Calculations on *SiHCl2 → *SiCl2 + *H on NbSi2(10-12) (Si-terminated) with r²SCAN+rVV10//rev-vdW-DF2 (remark: not checked against measurements) yield a reaction energy E_rxn, non-interacting separate adsorbates of -0.22 eV.

With optB88-vdW//r²SCAN+rVV10, we obtain for the reaction Si-H* + Hf(NMe2)4 → Si-NMe2* + HfH(NMe2)3 (Hf(NMe2)4 = tetrakis(dimethylamido)hafnium) on Si0.5Ge0.5(100)-(2×1), with one H on each dimer atom (1.22 nm² cell) (remark: not checked against measurements; one random arrangement of the alloy) a reaction energy to the fully separated products, referenced to the separated reactants of 0.34 eV.

Calculations on the reaction O-[C5H13O2Si]* + Hf(NMe2)4 → O-Hf(NMe2)3* + [C5H13O2Si]NMe2 (Hf(NMe2)4 = tetrakis(dimethylamido)hafnium) at a full inhibitor layer of trimethoxy(propyl)silane (bound by Si(nPr)(OMe)3 + H* → SiC5H13O2* + CH4O; 2.0 per nm²) on a-TiO2 slab with 4.1 surface OH per nm² (1.46 nm² cell) with r²SCAN+rVV10 (remark: not checked against measurements; one patch of a glass that a learned potential made; the separated products may be too high) yield a reaction energy to the fully separated products, referenced to the separated reactants of -0.34 eV.

With r²SCAN+rVV10//rev-vdW-DF2, we obtain for *CH3CCH → *CH3CC + *H over Mo(110) (remark: not checked against measurements) a reaction energy E_rxn, non-interacting separate adsorbates of -0.09 eV.

Calculations on the reaction Ru(C6H6)(tmm)* + O* → Ru(CH2C(CH)CH2)(C6H6)* + OH* on Ru(0001) (tmm: trimethylenemethane) with RPBE//rev-vdW-DF2 (remark: this method puts whole depositions too far uphill) yield a reaction energy E_rxn, non-interacting separate adsorbates of -1.44 eV.

With ωB97M-V//r²SCAN+rVV10, we obtain for the etch step (*N)SiF3 + H2O(g) + H2O(g) → *NH + H2O(g) + SiF3(OH)(g) (H2O breaking the last Si-N back bond, with a second H2O as the proton's relay; once the site has reacted with 2 HF; the site also has a dative bond) on β-Si3N4(0001) with 6.0 NH2 and 6.0 NH per nm² (1.50 nm² cell) (remark: not checked against measurements; other bonds change too; the by-product is still bonded; the reference surface relaxed to a lower form) a ΔE from separated reactants to adsorbed products, prior to desorption of -1.53 eV and a desorption energy (E_des) of both product molecules of 1.37 eV.

With r²SCAN+rVV10//rev-vdW-DF2, we obtain for the Co(0001) surface reaction iPr-MeAMD(ad) + CH3CH2OH(ad) → H(iPr-MeAMD)(ad) + CH3CH2O(ad) (HiPr-amd: N,N'-diisopropylacetamidine, iPr-amd: N,N'-diisopropylacetamidinate) (remark: not checked against measurements) a reaction energy E_rxn, non-interacting separate adsorbates of -0.43 eV.

With r²SCAN+rVV10//rev-vdW-DF2, we obtain for the formation of Al(N(CH3)2)* and Br* from Al(N(CH3)2)Br* on the Al-terminated (110) facet of Al3Ti (remark: this method puts whole depositions too far uphill) a reaction energy E_rxn, non-interacting separate adsorbates of 0.93 eV.

With r²SCAN+rVV10//rev-vdW-DF2, we obtain for the reaction Ti(N(CH3)2)3* → Ti(N(CH3)2)2* + N(CH3)2* on N/Ti-terminated TiN(100) (remark: this method puts whole depositions too far uphill) a reaction energy E_rxn, non-interacting separate adsorbates of 0.65 eV.

Calculations on Rh(211): cyclo[CH(O)CHCHCHCHCH]* → cyclo[CCHCH(O)CHCHCH]* + H* with r²SCAN+rVV10//rev-vdW-DF2 (remark: not checked against measurements; the slab's lower magnetic state isn't used) yield a reaction energy E_rxn, non-interacting separate adsorbates of 0.17 eV.

Calculations on CH3CH2CH2(ads) → CH3CHCH2(ads) + H(ads) on Ni-terminated δ-Ni2Si(100) (axes b < a < c) with RPBE//rev-vdW-DF2 (remark: not checked against measurements) yield a reaction energy E_rxn, non-interacting separate adsorbates of -0.18 eV.

With RPBE//r²SCAN+rVV10, we obtain for the reaction aniline → NHPh* + H* (by N-H scission) on clean Cu(111) surface (0.88 nm² cell) (remark: not checked against measurements) a reaction energy from the separated reactants to the adsorbed products, with the surface annealed of 1.33 eV.

Calculations on the reaction GeH4 → GeH3* + H* (with the H going to the surface's O, opening one of the surface's Si-O bonds) on a-SiO2 slab with 4.1 surface OH per nm² (1.45 nm² cell) with ωB97M-V//r²SCAN+rVV10 (remark: not checked against measurements; one patch of a glass that a learned potential made; the reference surface relaxed to a lower form; the slab has a lower form) yield a reaction energy with the products still adsorbed, referenced to the separated reactants of 0.49 eV.

Calculations on the reaction CH2CHCCH* → CHCHCCH* + H* on Ni/Si-terminated NiSi(010) (axes b < a < c) with RPBE//rev-vdW-DF2 (remark: not checked against measurements) yield a reaction energy E_rxn, non-interacting separate adsorbates of 0.04 eV.

Calculations on the reaction Ir(CH3C(O)CC(CH3)O)(acac)2* → Ir(acac)2* + CH3C(O)CC(CH3)O* on Ir(111) (acac: acetylacetonate) with rev-vdW-DF2 (remark: this method puts whole depositions too far uphill) yield a reaction energy E_rxn, non-interacting separate adsorbates of -0.49 eV.

Calculations on SiO* → O* + Si* on Si-terminated tetragonal MoSi2(112) with RPBE//rev-vdW-DF2 (remark: not checked against measurements; the surface itself rearranges) yield a reaction energy E_rxn, non-interacting separate adsorbates of 0.17 eV.

With optB88-vdW//rev-vdW-DF2, we obtain for the decomposition of surface-bound CH2OH to surface-bound CH2 and OH on silicon-terminated Mo3Si(110) (remark: not checked against measurements) a reaction energy E_rxn, non-interacting separate adsorbates of -0.81 eV.

Calculations on the etch step (*Si)2(*SiBr)SiBr + HBr(g) → (*Si)(*SiBr)SiBr2 + *SiH (HBr breaking the Si-Si back bond) on Br-terminated Si(100)-(2×1), one Br per dimer atom (1.18 nm² cell) with ωB97M-V//r²SCAN+rVV10 (remark: not checked against measurements; other bonds change too; the product probably lies well above its usual form) yield a product energy with respect to the separated reactants of 0.89 eV.

Calculations on Al–H bond cleavage in AlH(N(CH3)2)* to form Al(N(CH3)2)* and H* on W(110) with r²SCAN+rVV10//rev-vdW-DF2 (remark: this method puts whole depositions too far uphill) yield a reaction energy E_rxn, non-interacting separate adsorbates of -0.24 eV.

With HSE06-D3(BJ)//r²SCAN+rVV10, we obtain for the reaction AsH3(g) → AsH2* + H* (dissociative adsorption) at the two atoms of one dimer (bare Si and bare Si) on clean Si(001)-2×1, with one P atom in the nearest like top site that isn't bonded to the site (2.36 nm² cell) (remark: not checked against measurements) an E_rxn (product vs. separated reactants) of -2.66 eV.

With r²SCAN+rVV10//rev-vdW-DF2, we obtain for the reaction Co(iPr-amd)2* → Co(iPr-amd)* + iPr-amd* on Co/Si-terminated CoSi(100) (iPr-amd: N,N'-diisopropylacetamidinate) (remark: this method puts whole depositions too far uphill; the energy of spin polarization is rev-vdW-DF2's; close to its periodic image, so may depend on the cell's size; may be off by tenths of an eV, from the treatment of spin; may be bound too weakly, as this method favours another spin; the slab's lower magnetic state isn't used) a reaction energy E_rxn, non-interacting separate adsorbates of -0.86 eV.

Calculations on the reaction P-O + H2 → P-H + H-O of one molecule with one P-O bond in PSG with a cation fraction P/(P + Si) of 1/9 (model Si32P4O74) (mean over 3 typical bonds) with r²SCAN+rVV10 (remark: this method missed its lab check on reaction energies; the glass is a bond-switching model) yield a ΔE_rxn (vs. free molecule + empty glass, negative = favourable) of 0.47 eV.

Calculations on the reaction [C4H10N]* + HfCl4 → Cl* + [C4H10N]HfCl3 at a full inhibitor layer of butylamine (bound by BuNH2 + OH* → C4H10N* + H2O; 4.2 per nm²), less one molecule per cell, on amorphous HfO2 with 6.7 OH per nm² (1.19 nm² cell) with optB88-vdW//r²SCAN+rVV10 (remark: not checked against measurements; in the adsorbed product the ligand only bridges to the surface; one patch of a glass that a learned potential made) yield a reaction energy with the products still adsorbed, referenced to the separated reactants of -1.46 eV.

Calculations on the reaction H(g) + F* → HF(g) (abstraction by a radical) at a surface Si atom at a step's edge on otherwise H-covered 4H-SiC(000-1) with bilayer steps (a neighbouring Si bears H, 2.62 nm² cell) with RPBE//r²SCAN+rVV10 (remark: not checked against measurements) yield a reaction energy with both reactants and products at infinite separation of 0.32 eV.